SCAN gives SrAuSn2 (Cmcm) (remark: doubtful: it includes the strain energy of another functional's geometry) a ΔEf of -0.70 eV per atom.

PET-MAD-S 1.6 (machine-learned potential) predicts that GaAl3BP5 (R3m) has a V/N of 18.7 Å3/atom.